Simulation summary

With r²SCAN+rVV10, we obtain for Ba2NiRhBi4 [Amm2] a volume per atom of 29 A^3/atom.
Calculations on HfRuPtAl [I-4m2] with DFT-r2SCAN yield a volume per atom of 16 A^3/atom.
With r²SCAN+U, we obtain for CoMn2TiO6 [R3] a volume per atom of 10 A^3/atom.
Calculations on SmMn4Co8 [I4/mmm] with DFT-r2SCAN yield a volume per atom of 13 A^3/atom.
With r²SCAN+rVV10, we obtain for FrMg4P3 [P4/mmm] a volume per atom of 25 A^3/atom.
Calculations on Ca3Rh2As3 [Cmcm] with DFT-r2SCAN yield a volume per atom of 20 A^3/atom.
With r²SCAN+rVV10, we obtain for BaCeCuSe2S [Cmcm] a volume per atom of 26 A^3/atom.
With DFT-r2SCAN, we obtain for ScMg2In3 [P-1] a volume per atom of 23 A^3/atom.